Cl substituting for Rh at the Σ3 (112)[1-10] symmetric tilt grain boundary in CsCl-type RhAl, most stable site, one solute atom per 0.87 nm²
functional: r²SCAN
minimum Cl-Rh distance from the solute: 2.30 Å
minimum Cl-Al distance from the solute: 2.38 Å
Bader partial charge of the Cl impurity atom: -0.97 e
Voronoi atomic volume of segregated Cl: 14.9 Å^3